Computed values

1. trigonal Al₆PAs₂Sb₃ (P3m1, trigonal): GGA-PBEsol (remark: doubtful: the gap is so narrow that the bands may be inverted) electron effective mass m* 0.20 m_e